Q: What does HSE06 ΔSCF give for a Si atom (bonded to 1 H at 1.46 Å, 1 O at 1.66 Å and 2 Si at 2.37 to 2.38 Å; bonded to the added H; 2.6 Å into the Si from the interface) at a regular Si-Si bond with added H and Cl (charge 0; 1.0 Å into the Si from the interface) in a stack of model structure 2 for the SiO2-on-Si(001) system (remark: atoms' shifts narrowly missed their lab check; one small model of the interface; the frozen core made Si's shifts 12% too large in test molecules)?
A: The E_B(Si 2p, with defect) − E_B(Si 2p, same atom without defect) is -0.03 eV.